Simulation summary

an O vacancy with added 2 F near the interface of La-doped HfO2/SiO2 on Si(001) (0.2 Å on the HfO₂ side of interface 2, the first interface of SiO₂ with HfO₂) was studied in HSE06 hybrid DFT (remark: one site in one model; shallow levels aren't counted), where its most stable charge state over the full Si bandgap equals 0.00 e. a near-interfacial H_i defect in the SiO₂-on-Si(001) structure (model #3) (on the a-SiO₂ side, 1.3 Å from interface 1, bonds to Si: 1 at charge +1, 1 at charge -1) was studied in r2SCAN meta-GGA (remark: one site in one model; shallow levels aren't counted), where its most stable charge state over the full Si bandgap equals 1 e.